Within transition-state theory on r²SCAN+rVV10, the reaction [C6H6N]* + CCTBA → [C6H6N]Co2(CO)5(C6H10)* + CO (CCTBA = dicobalt hexacarbonyl tert-butylacetylene) at a full inhibitor layer of aniline (bound by aniline → C6H6N* + ½ H2; 4.5 per nm²), less one molecule per cell, on clean (100) surface of TiN (1.78 nm² cell, gas at 10 Pa) (remark: not checked against measurements; from a constrained structure, not a true saddle; the final products' energy is unknown; with estimated vibrations) is found to have a log₁₀ of the net reaction rate per surface site (s⁻¹) at 150 °C, side reactions ignored of -27.2, a log₁₀ of the net reaction rate per surface site (s⁻¹) at 250 °C, side reactions ignored of -22.4 and a log₁₀ of the net reaction rate per surface site (s⁻¹) at 350 °C, side reactions ignored of -19.1.